crystal, space group, system, theory, result
Bi1 Pt9 Sn2, P4/mmm, -, r2SCAN meta-GGA, plasma frequency 2.56 eV; rms Fermi velocity 3.86 ×10⁵ m/s; resistivity times mean free path 30.5 ×10⁻¹⁶ Ω m²; lowest plasma frequency 1.93 eV; highest plasma frequency 2.83 eV; resistivity times mean free path along best axis 25.2 ×10⁻¹⁶ Ω m²
Ga2 Sc5 Sn1, I4/mcm, -, r2SCAN meta-GGA, magnetisation 0.056 T; spin polarisation at Fermi level 24 %
Co2 Ta1 Zr2, Immm, -, r2SCAN meta-GGA, elastic constant (C44) 34.8 GPa; elastic constant (C55) 34.2 GPa; elastic constant (C66) 48.8 GPa
AgRuO4, P-1, 99Ru Mössbauer spectrum, r2SCAN meta-GGA, isomer shift against Ru metal (Ru) 0.13 mm/s; quadrupole coupling (Ru) 0.65 mm/s; field gradient Vzz (Ru) 8.41 ×10²¹ V/m²; field gradient's asymmetry (Ru) 0.64
Rb3ScF6, Fm-3m, -, r2SCAN meta-GGA, field gradient Vzz (Sc) 0.00 ×10²¹ V/m²; field gradient Vzz (F) 0.70 ×10²¹ V/m²; field gradient's asymmetry (F) 0.00
La4Pd2Sn5, C2/m, -, r2SCAN meta-GGA, elastic constant (C44) 47.9 GPa; elastic constant (C55) 38.9 GPa; elastic constant (C66) 26.4 GPa; elastic constant (C15) 1.6 GPa; elastic constant (C25) 1.0 GPa; elastic constant (C35) -2.2 GPa
Rh1 Te4 Y5, I4/mmm, -, r²SCAN+rVV10, wavelength (dip in reflectance) 680 nm; reflectance (dip in reflectance) 21 %
P1 Sc1 Zr1, Pnma, -, r2SCAN meta-GGA, nearest neighbours (Sc–P) 2.64 Å; nearest neighbours (Zr–P) 2.75 Å
In6 Sn1 Te10, C2, Mössbauer hyperfine parameters of 119Sn, r²SCAN+rVV10, isomer shift against CaSnO3 or SnO2 (Sn) 3.65 mm/s; quadrupole splitting (Sn) -0.25 mm/s; field gradient Vzz (Sn) 2.89 ×10²¹ V/m²; field gradient's asymmetry (Sn) 0.53
Fe7 Ge6 Y4, Im-3m, -, r2SCAN meta-GGA, formation energy -0.3 eV/atom
Ce2 K1 Li1 Se4, Cmcm, -, r²SCAN+rVV10 shifted to the HSE06 gap, refractive index at long wavelengths 2.16; electronic permittivity 4.68; refractive index at 589 nm 2.25; birefringence at long wavelengths 0.038; birefringence at 589 nm 0.043; onset of direct absorption at 1 per μm 3.06 eV
Zr2Ga, P63/mmc, -, r2SCAN meta-GGA, mean interband ε2 from 800 to 2500 nm 23
B2 Li3 O6 Y1, P21/c, -, r2SCAN meta-GGA, electron density of states mass 0.66 m_e; effective density of conduction states at 300 K 1.3e+19 per cm³; distance to the next conduction band 0.62 eV; hole mass 4.2 m_e; hole density of states mass 4.3 m_e; effective density of valence states at 300 K 2.3e+20 per cm³
C3 Cr4 Ge3 Ta2, C2/c, -, r2SCAN meta-GGA, volume 12 Å³/atom
In1 Mg1 Pd6, P-6m2, -, r2SCAN meta-GGA, "electrons per atom (filled shells, Pd 4d) 9.4; band centre from the Fermi level (filled shells, Pd 4d) -2.44 eV; electrons per atom (filled shells, In 5s) 1.1; band centre from the Fermi level (filled shells, In 5s) -6.22 eV; electrons per atom (filled shells, In 5p) 2.0; band centre from the Fermi level (filled shells, In 5p) -3.60 eV"
tetragonal Ruddlesden-Popper Sr3Hf2O7, I4/mmm, -, r2SCAN meta-GGA, bulk modulus 146 GPa